With r2SCAN+rVV10, we obtain for a Sb atom (in C2H7NOSb; bonded to O and N, and to O of the surface) of the adsorbed product of the step O-Sb(NMe2)2* + H2O → O-Sb(NMe2)(OH)* + HNMe2 (earlier: Sb(NMe2)3 binds at O-H and loses NMe2 as HNMe2) on α-cristobalite SiO₂(101) with 4.9 Q³ silanols/nm² (coverage 0.61 per nm²) (remark: the product may have lower forms) a d(Sb–O) of 1.98 Å, a d(Sb–N) of 2.04 Å, a bond length between adsorbate Sb and surface O of 1.95 Å and a z coordinate relative to the highest non-hydrogen atom of the slab without adsorbate of 1.4 Å.